Simulation summary

amorphous multicomponent oxide with In, Ga and Zn cations in a mole ratio of 4:2:3, In atom (neighbours O at 2.03, 2.13, 2.15, 2.20 and 2.21 Å; nearest metal Ga at 2.96 Å; 4.95 Å from the defect) at an O vacancy holding one H (charge 0; as H on metal; the missing O was bonded to 1 In, 1 Ga and 1 Zn; nearest metals Ga at 2.1 Å, Zn at 2.2 Å, In at 2.5 Å, Zn at 3.0 Å and Zn at 3.5 Å)
functional: LAK on r2SCAN geometries
remark: not checked against measurements; a learned potential made the glass; it may ionize in a larger cell; the isotropic part lacks core polarization; this form is never the stable one in HSE06
isotropic hyperfine constant A<sub>iso</sub> of ¹¹⁵In: 121 MHz
smallest-magnitude principal value of the ¹¹⁵In hyperfine tensor: 112 MHz
¹¹⁵In A-tensor principal value (middle by absolute value): 112 MHz
principal value of A(¹¹⁵In) with the largest magnitude: 140 MHz

amorphous multicomponent oxide with In, Ga and Zn cations in a mole ratio of 1:2:1, In atom (neighbours O at 2.08, 2.10, 2.15, 2.20, 2.36 and 2.54 Å; nearest metal Ga at 3.06 Å; 4.1 Å from the defect) at an O vacancy holding one H (charge 0; as H on metal; the missing O was bonded to 1 In, 1 Ga and 1 Zn; nearest metals Zn at 1.7 Å, Ga at 2.0 Å, In at 2.6 Å, Ga at 3.1 Å and Ga at 3.3 Å)
functional: HSE06 on r2SCAN geometries
remark: not checked against measurements; a learned potential made the glass; it may ionize in a larger cell; this method's Ga and In couplings were 30 to 70% too small in two measured radicals; the isotropic part lacks core polarization; this form is never the stable one in HSE06
isotropic hyperfine constant A<sub>iso</sub> of ¹¹⁵In: 72.2 MHz
smallest-magnitude principal value of the ¹¹⁵In hyperfine tensor: 71.4 MHz
¹¹⁵In A-tensor principal value (middle by absolute value): 71.7 MHz
principal value of A(¹¹⁵In) with the largest magnitude: 73.4 MHz

amorphous multicomponent oxide with In, Ga and Zn cations in a mole ratio of 10:1:1, In atom (neighbours O at 2.06, 2.07, 2.20 and 2.24 Å; nearest metal In at 2.98 Å; 1.99 Å from the defect) at an O vacancy holding one H (charge 0; as H on metal; the missing O was bonded to 4 In; nearest metals In at 1.9 Å, In at 2.0 Å, In at 2.5 Å, In at 2.9 Å and In at 4.1 Å)
functional: r²SCAN
remark: not checked against measurements; a learned potential made the glass; it may ionize in a larger cell; this method's Ga and In couplings were 30 to 70% too small in two measured radicals; the isotropic part lacks core polarization; this form is never the stable one in HSE06
isotropic hyperfine constant A<sub>iso</sub> of ¹¹⁵In: 1664 MHz
smallest-magnitude principal value of the ¹¹⁵In hyperfine tensor: 1610 MHz
¹¹⁵In A-tensor principal value (middle by absolute value): 1620 MHz
principal value of A(¹¹⁵In) with the largest magnitude: 1761 MHz

amorphous In-Ga-Zn oxide (In:Ga:Zn = 1:1:4), In atom (neighbours O at 2.08, 2.13 and 2.14 Å; nearest metal Zn at 2.78 Å; 2.48 Å from the defect) with the most spin in its sphere at an O vacancy holding one H (charge 0; as H on metal; the missing O was bonded to 1 In and 2 Zn; nearest metals Zn at 1.6 Å, In at 2.1 Å, In at 2.5 Å, Ga at 3.0 Å and Zn at 3.0 Å)
functional: r²SCAN
remark: not checked against measurements; a learned potential made the glass; this method's Ga and In couplings were 30 to 70% too small in two measured radicals; the isotropic part lacks core polarization; this form is never the stable one in HSE06
isotropic hyperfine constant A<sub>iso</sub> of ¹¹⁵In: 7119 MHz
smallest-magnitude principal value of the ¹¹⁵In hyperfine tensor: 7016 MHz
¹¹⁵In A-tensor principal value (middle by absolute value): 7019 MHz
principal value of A(¹¹⁵In) with the largest magnitude: 7322 MHz

amorphous oxide of In and Zn in the atomic ratio 1:5, In atom (neighbours O at 2.12, 2.12, 2.21, 2.22, 2.30 and 2.33 Å; nearest metal Zn at 2.97 Å; 4.78 Å from the defect) at an O vacancy with one H 2.1 Å away (charge 0; as H on metal; the missing O was bonded to 4 Zn; the metals nearest to the vacant site are Zn at 1.9 Å, Zn at 2.0 Å, Zn at 2.1 Å, Zn at 2.4 Å and Zn at 2.7 Å)
functional: LAK on r2SCAN geometries
remark: not checked against measurements; a learned potential made the glass; it may ionize in a larger cell; the isotropic part lacks core polarization; this form is never the stable one in HSE06
isotropic hyperfine constant A<sub>iso</sub> of ¹¹⁵In: 107 MHz
smallest-magnitude principal value of the ¹¹⁵In hyperfine tensor: 106 MHz
¹¹⁵In A-tensor principal value (middle by absolute value): 107 MHz
principal value of A(¹¹⁵In) with the largest magnitude: 107 MHz

amorphous multicomponent oxide with In, Ga and Zn cations in a mole ratio of 1:1:2, metal with the most spin at an O vacancy holding one H (charge 0; with one electron trapped on metals)
functional: LAK on r2SCAN geometries
remark: not checked against measurements; a learned potential made the glass; the isotropic part lacks core polarization; such forms are almost never the stable ones; most sites may ionize in a larger cell
¹¹⁵In A<sub>iso</sub>, averaged over the 12 sites where that atom is In: 4304 MHz
minimum ¹¹⁵In a<sub>iso</sub> across the 12 sites where that metal is indium: 1980 MHz
maximum isotropic ¹¹⁵In hyperfine coupling constant among 12 sites where that atom is In: 6236 MHz
scatter (1σ) of the isotropic ¹¹⁵In hyperfine coupling over 12 sites where that is In: 1545 MHz

low-density amorphous InGaZnO<sub>4</sub> (5.24 g/cm³), In atom (neighbours O at 2.05, 2.06, 2.17 and 2.24 Å; nearest metal Zn at 3.00 Å; 4.99 Å from the defect) at an O vacancy with one H 3.9 Å away (charge 0; as H on metal; the missing O was bonded to 1 In, 2 Ga and 1 Zn; the metals nearest to the vacant site are In at 2.0 Å, Zn at 2.3 Å, Zn at 2.4 Å, In at 2.6 Å and Zn at 3.5 Å)
functional: LAK on r2SCAN geometries
remark: not checked against measurements; a learned potential made the glass; it may ionize in a larger cell; the isotropic part lacks core polarization; this form is never the stable one in HSE06
isotropic hyperfine constant A<sub>iso</sub> of ¹¹⁵In: 227 MHz
smallest-magnitude principal value of the ¹¹⁵In hyperfine tensor: 225 MHz
¹¹⁵In A-tensor principal value (middle by absolute value): 225 MHz
principal value of A(¹¹⁵In) with the largest magnitude: 230 MHz

amorphous multicomponent oxide with In, Ga and Zn cations in a mole ratio of 5:1:6, In atom (neighbours O at 2.10, 2.13, 2.17, 2.20 and 2.22 Å; nearest metal Zn at 2.99 Å; 2.16 Å from the defect) at an O vacancy with one H 2.7 Å away (charge 0; as H on metal; the missing O was bonded to 1 In and 3 Zn; the metals nearest to the vacant site are Zn at 1.9 Å, Zn at 2.0 Å, In at 2.2 Å, Zn at 2.2 Å and Zn at 3.1 Å)
functional: HSE06 on r2SCAN geometries
remark: not checked against measurements; a learned potential made the glass; it may ionize in a larger cell; this method's Ga and In couplings were 30 to 70% too small in two measured radicals; the isotropic part lacks core polarization; this form is never the stable one in HSE06
isotropic hyperfine constant A<sub>iso</sub> of ¹¹⁵In: 163 MHz
smallest-magnitude principal value of the ¹¹⁵In hyperfine tensor: 156 MHz
¹¹⁵In A-tensor principal value (middle by absolute value): 157 MHz
principal value of A(¹¹⁵In) with the largest magnitude: 177 MHz